CrMn2Ni (P4/mmm)
functional: PBEsol+DMFT
largest persistent d-electron local moment in the paramagnet: 1.855 μB
largest instantaneous d-shell magnetic moment: 2.657 μB

Sc6RuGe2 (P-62m), (10-10) surface, 6.2 Å film
functional: HSE06
electron work function: 3.0 eV

SrBi2O6(11-20) (P-31m, No. 162), 11.2 Å film
functional: r2SCAN
EA: 6.0 eV

Ir2CoPt (P4mm, No. 99)
functional: vdW-DF-C09
remark: doubtful
magnetic moment per atom: 0.3 μB/atom

Ta3Mo(0 1 0) (P2_1/m, No. 11), 4.6 Å film
functional: HSE06
calculated bandgap energy: 0.0 eV

CoPt2 (I4/mmm, No. 139)
functional: r2SCAN+rVV10
density of electronic states g(E) within roughly 0.2 eV on either side of the Fermi level: 0.669 states/eV per atom
⟨v_F⟩: 5.474 10⁵ m/s
spin polarization ratio near the Fermi energy: -49.13 %
maximum site-projected spin moment: 2.245 μB

Zr4C3P (P6_3/mmc, No. 194), Ta_Zr (6-fold site), 1 in 24
functional: HSE06
density of electronic states g(E) within roughly 0.4 eV on either side of the Fermi level: 0.164 states/eV per atom

Ba2AlNbO6 (barium aluminum niobate) (P4/mmm, No. 123), neutral Al_i, 30-atom cell
functional: r2SCAN
maximum atomic displacement in the host lattice: 0.547 Å

MgNi2Te3 (P6_322, No. 182)
functional: HSE06
calculated bandgap energy: 0.0 eV

BeCu2Br4(1 0 0) (I-42m, No. 121), 5.6 Å film
functional: sX-LDA
calculated bandgap energy: 4.5 eV

Ca2CoC (I-42d, No. 122), Ba_Ca, 1 in 12
functional: r2SCAN
length of lattice vector a: 10.00 Å
unit-cell edge length c: 3.589 Å
average distance from the impurity site to the 4 nearest atoms: 2.912 Å
lattice volume change on a per-atom basis: 2.033 %

In6AlP2As5 (Cm, No. 8), neutral Vac_In (site 3 of 6), 42-atom cell, from the pure elements
functional: rMS-RPBEl
remark: doubtful: it includes the strain energy of another functional's geometry
defect formation energy: 3.2 eV

Y3SnTe2 (C2/c), P substituting for Te (site 2 of 2), 1 in 12
functional: PET-OMat-S (machine-learned potential)
substitution energy E_sub: -0.4 eV

CdP2 (Pna21), Ni substituting for P (site 2 of 2), 1 in 16
functional: LDA
remark: doubtful
net spin magnetic moment per cell: 0.158 μB
maximum site-projected spin moment: 0.051 μB

Rh2AgSn2, slab model of the (100) surface, about 11 Å thick (on the ordered crystal's own axes), with Pd for the outermost Rh
functional: PBEsol
density of electronic states g(E) within roughly 0.2 eV on either side of the Fermi level: 0.507 states/eV per atom

Cs2NpBr6 (Fm-3m, No. 225)
functional: r2SCAN
maximum site-projected spin moment: 3.306 μB

ZrGe2N4 (I-42d, No. 122)
functional: PBEsol
atomic volume: 12 Å^3/atom

Zr2FeSi2 (P4/mbm), (100) surface, 6.1 Å film
functional: HSE06
electron work function: 3.5 eV

MgAu14Al (P4/mmm, No. 123)
functional: HSE06
density of electronic states g(E) within roughly 0.4 eV on either side of the Fermi level: 0.271 states/eV per atom

MoO2 (molybdenum dioxide) (Fm-3m, No. 225), (1 1 0) surface plane, 8.7 Å film
functional: r2SCAN+D3(BJ)-ATM
surface energy per unit area: 2.0 J/m^2

SnS2 (I-42d)
functional: PBEsol
atomic volume: 28 Å^3/atom

Hf2VN3 (P-3m1, No. 164), W_V, 1 in 4
functional: PBEsol
remark: doubtful
density of electronic states g(E) within roughly 0.4 eV on either side of the Fermi level: 0.508 states/eV per atom

Sr2TiNbB8 (Immm, No. 71)
functional: TM
remark: doubtful: it includes the strain energy of another functional's geometry
heat of formation: -0.5 eV per atom

zeta′-Au5Sn, Bi_Sn, 1 in 4
functional: PBEsol
substitution energy E_sub: 0.7 eV